Calculated properties

formula & space group & method & reflectance (λ = 450 nm) [%] & reflectance (λ = 550 nm) [%] & reflectance (λ = 633 nm) [%] & reflectance (λ = 650 nm) [%] \\
\hline
Sc3MgGa2 & P4/mmm & DFT (r2SCAN) & 52 & 59 & 62 & 62 \\
Bi1 Ga1 Se1 & P3m1 & r²SCAN+rVV10 & 38 & 37 & 21 & 20 \\
Cu6 P2 Sr1 & P4/mmm & DFT (r2SCAN) & 40 & 46 & 50 & 50 \\
TbPd2Si & Pnma & DFT (r2SCAN) & 46 & 53 & 54 & 53 \\
Co2 Hf2 Nb1 & Immm & DFT (r2SCAN) & 57 & 62 & 62 & 62 \\
Ge1 Mg1 Ru1 & P4/nmm & DFT (r2SCAN) & 42 & 51 & 57 & 57 \\
Sn1 Zr4 & Imma & DFT (r2SCAN) & 51 & 53 & 56 & 56 \\
Cu1 Ga1 Mn1 Zn1 & F$\bar{4}$3m & DFT (r2SCAN) & 46 & 50 & 49 & 48 \\